Computed values

compound; symmetry; case; expt.; functional; remark; result
NaGeBiTe3; P3m1; (11-20) surface, 8.6 Å film; -; GGA-PBEsol; -; E_vac − E_CBM 3.70 eV
InMn7N2; P4/mmm, tetragonal; neutral Mn-site vacancy (site 3 of 4), 40-atom host supercell, chemical potentials taken from the elemental phases; -; HSE; doubtful: it includes the strain energy of another functional's geometry; formation enthalpy 0.47 eV
MgYNi2Si2; P-3m1; (11-20) surface, 6.0 Å film; -; BLYP; doubtful: it includes the strain energy of another functional's geometry; specific surface energy 1.22 J m⁻²
GaZr2Sb3; P-4m2, tetragonal; -; -; r2SCAN+D3(BJ)-ATM+SOC; -; D(E) averaged from about 0.4 eV below to about 0.4 eV above EF 0.342 states/eV per atom
CuY2Se(100) surface; Cmcm, orthorhombic; 15.4 Å thick; -; PET-OMAD-S (machine-learned potential); -; specific surface energy 1.11 J m⁻²
Cu4Sr3BaO6; P1, triclinic; -; -; HSE; -; enthalpy of formation -1.79 eV atom⁻¹
Zn4HgSeTe4(11-20) surface; R3m, rhombohedral; 8.6 Å thick; -; HISS; -; VBM depth below vacuum 5.98 eV
PdTe5; P2/m; -; -; r2SCAN+rVV10; -; D(E) averaged from about 0.4 eV below to about 0.4 eV above EF 0.400 states/eV per atom
BaAsF(010) surface; C2/m, monoclinic; 8.9 Å thick; -; GGA-PBEsol; doubtful: the cell may not be fully relaxed; electron work function 2.66 eV
CsH2I; Pmmn; -; -; HSEsol; -; "calculated widest DOS gap near the Fermi level EF 5.395 eV; calculated highest occupied to lowest unoccupied eigenvalue gap 5.395 eV"
Al5PtMg; P4/mmm, tetragonal; Zn dopant on an Al site (11-fold site), on 1 of 20 sublattice sites; -; GGA-PBEsol; -; D(E) averaged from about 0.4 eV below to about 0.4 eV above EF 0.342 states/eV per atom
Pd2Sc5As; Fmmm, orthorhombic; neutral As on the Pd site, 32-atom host supercell, chemical potentials taken from the elemental phases; -; PET-OMat-S (machine-learned potential); -; formation enthalpy -0.78 eV
K2As3; Fmmm, orthorhombic; neutral As-site vacancy (site 1 of 2), 30-atom cell, K-rich growth conditions; -; GGA-PBEsol; -; formation enthalpy 0.37 eV
Ca2CuFeO3S; P4/nmm; (100) surface, 5.6 Å film; -; HSE; doubtful; E_vac − E_CBM 2.93 eV
RhPd5; Cmmm; (010) surface, 11.6 Å film; -; optB88-vdW; doubtful: it includes the strain energy of another functional's geometry; specific surface energy 1.80 J m⁻²
γ-MoCuO4; P-1, triclinic; In dopant on a Cu site (site 2 of 3), on 1 of 6 sublattice sites; -; PBEsol+DMFT; -; "largest paramagnetic-state d-shell local moment at long times 0.949 Bohr magnetons; max. d-shell μ_inst 1.559 Bohr magnetons"
LaPdAuIn; R3m; (11-20) surface, 9.4 Å film; -; r²SCAN; -; "average nearest-neighbor distance 2.824 Å; z_max − z_min of the slab's atomic positions 7.212 Å; minimum distance between any two atoms 2.693 Å"
Co4TaZr; F-43m, cubic; neutral Co-site vacancy, 24-atom host supercell; -; AM05; -; "D(E) averaged from about 0.4 eV below to about 0.4 eV above EF 1.441 states/eV per atom; DOS spin polarization near EF -10.91 %; net μ_spin per cell 4.075 Bohr magnetons; largest atomic spin magnetic moment 0.577 Bohr magnetons"
NiSe2; I41/amd; -; NiSe2 (Pa-3): formation enthalpy = -0.37582 eV/atom; SOGGA; doubtful: it includes the strain energy of another functional's geometry; enthalpy of formation -0.26 eV atom⁻¹
Hg2Cd2SeTe3; Pm, monoclinic; Ag dopant on a Cd site (next to 1 Se and 3 Te), on 1 of 8 sublattice sites; -; HSE; doubtful; calculated highest occupied to lowest unoccupied eigenvalue gap 0.000 eV
SnGePb5Si; P222; -; -; r²SCAN; -; D(E) averaged from about 0.4 eV below to about 0.4 eV above EF 0.212 states/eV per atom
ScK3F6; C2/m, monoclinic; -; -; r²SCAN; -; volume 17.3 Å^3/atom
Hg4CdSe3Te2; C2, monoclinic; Cl dopant on a Se site (site 1 of 3), on 1 of 9 sublattice sites; -; r²SCAN; -; "cell length a 6.407 Å; unit-cell parameter b 31.52 Å; unit-cell edge length c 4.534 Å; mean dopant-site bond length (CN = 4) 2.970 Å; relative change in volume per atom 1.610 %"
MnZrGe; -; slab model of the (001) surface, around 14 Å in thickness, indices relative to the ordered structure's axes, outermost Zr exchanged for Hf; -; r²SCAN; -; "D(E) averaged from about 0.2 eV below to about 0.2 eV above EF 0.592 states/eV per atom; DOS spin polarization near EF -9.87 %; largest atomic spin magnetic moment 2.675 Bohr magnetons"
AlIn3Cu2; Fmm2; -; -; r2SCAN+D3(BJ); -; calculated bandgap 0.00 eV
W4MoS10; R3m; As substituting for S (site 5 of 10), 1 in 30; -; r2SCAN+D3(BJ); -; "cell length a 3.178 Å; unit-cell edge length c 91.94 Å; mean dopant-site bond length (CN = 3) 2.525 Å; relative change in volume per atom -0.378 %"
La3CuN3; P4/mmm; neutral H interstitial, 28-atom cell, from the pure elements; -; PET-OMat-S (machine-learned potential); -; formation enthalpy -0.42 eV
majindeite (Mo3Mg2O8); -; Mn dopant on a Mg site (4-fold site), on 1 of 4 sublattice sites; -; B1WC; doubtful: the cells may differ in a second way, such as a distortion that only some of them made, so their differences needn't come from the stated change; "calculated widest DOS gap near the Fermi level EF 1.933 eV; calculated highest occupied to lowest unoccupied eigenvalue gap 1.933 eV"
Ni7Co; Fm-3m, cubic; neutral Ni-site vacancy (next to 12 Ni), 32-atom cell, Ni-rich growth conditions; -; SevenNet-0 (machine-learned potential); -; formation enthalpy 1.30 eV
perovskite NiKF3; Pm-3m, cubic; Tl dopant on a K site, on 1 of 6 sublattice sites; -; GGA-PBEsol; -; substitutional energy 2.48 eV
SnGe3Si10; R3m; P substituting for Si (site 7 of 10), 1 in 30; -; HSE; -; D(E) averaged from about 0.4 eV below to about 0.4 eV above EF 0.117 states/eV per atom
GaTeSiAs; P3m1, trigonal; atomically thin sheet, 1L nanosheet; -; vdW-DF-C09; doubtful; E_vac − E_CBM 4.13 eV